Simulation summary

| crystal | symmetry | system | theory | remark | result |
|---|---|---|---|---|---|
| L12 MgAg3 | Pm-3m | averaged over orientations, single crystal with fully diffuse surfaces | PBEsol + a Boltzmann size-effect model | not checked against measurements; its bulk resistivity comes from a calculation that missed its lab check | 295 K resistivity of a 5 nm-thick film 10.4 μΩ·cm; 295 K resistivity of a 10 nm-thick film 6.94 μΩ·cm; 295 K resistivity of a 20 nm-thick film 5.02 μΩ·cm; 295 K resistivity of a 50 nm-thick film 3.75 μΩ·cm |
| Y2Rh3Ge | R-3m | (10-10) top surface, current along [-12-10], single crystal with fully diffuse surfaces | r²SCAN + a Boltzmann size-effect model | not checked against measurements; its bulk resistivity comes from a calculation that missed its lab check | 295 K resistivity of a 5 nm-thick film 60.8 μΩ·cm; 295 K resistivity of a 10 nm-thick film 50.0 μΩ·cm; 295 K resistivity of a 20 nm-thick film 44.5 μΩ·cm |